DFT results

Crystal & Space group & System & Method & Remark & Result \\
\hline
tetragonal Ga$_4$Zn$_3$Sr$_2$Ge & P$\bar{4}$m2 & neutral Sr-on-Zn antisite ($\mathrm{Sr_{Zn}}$) (4-fold site), 30-atom supercell, elemental reference states & HSE06 & doubtful: it includes the strain energy of another functional's geometry & formation energy 1.37 eV \\
MnFe4Pt3Ni2 & C2/m & Cu substituting for Ni, 1 in 6 & BEEF-vdW & - & density of states within about 0.4 eV of the Fermi level 0.803 states/eV per atom; spin polarisation near the Fermi level -45.27 %; net spin moment of the cell 51.58 μB; largest spin moment on one atom 3.457 μB \\
rhombohedral VZr$_2$Se$_6$ & R$\bar{3}$ & two-dimensional crystal, number of layers: 2 & BEEF-vdW & - & work function 5.86 eV \\
Nb2PdSi2 & P4/mbm & Ti substituting for Nb, 1 in 12 & r2SCAN & - & substitution energy -0.49 eV \\
tetragonal GaCoFe$_4$ & P4/mmm & (101)-oriented surface, 10.8 Å thick layer & N12 & doubtful: it includes the strain energy of another functional's geometry & surface energy 2.43 J/m2 \\
ZrCuGa & F-43m & neutral Zr vacancy, 48-atom cell, from the pure elements & r2SCAN & doubtful & formation energy 4.31 eV \\
RuNi4Al5 & C2/m & (100) surface, 17.8 Å film & r2SCAN & - & work function 4.39 eV \\
monoclinic Au$_2$Pd$_6$Pt & C2/m & (100)-oriented surface, 4.2 Å thick layer & LDA & - & density of states within about 0.2 eV of the Fermi level 2.196 states/eV per atom \\